Computed values

When Ga₂B₄N₅As [P3m1, No. 156] is calculated with DFT-HSE06, the calculated band-gap energy is 0.0 eV.
We ran HSE06+D3 on C4H6O2 [P21/c] and found that its calculated band-gap energy is 6.9 eV.
When HfMn₂As₂ [I4/mmm, No. 139] (lattice parameters set to HfMn₂P₂ values) is calculated with r2SCAN+SOC, the calculated band-gap energy is 0.0 eV.
We ran DD-RSH-CAM on Bi₂Si₃O₉ [P6₃/m, No. 176] (external pressure of 2 GPa) and found that its calculated band-gap energy is 6.4 eV.